Computed values

r²SCAN+rVV10 gives pyridine adsorbed on hydroxylated α-Al2O3(1-102), with 4.1 terminal OH and 4.1 bridging OH per nm² (not dissociated, surface concentration 0.82E14 cm-2) a shortest bond from adsorbate N to surface Al of 2.03 Å and a largest change in C-N bond length on adsorption of 0.011 Å. rev-vdW-DF2 gives Hf(NEtMe)4 adsorbed on bare Al(111) (coverage 0.69 per nm², intact) a shortest bond from adsorbate N to surface Al of 1.99 Å.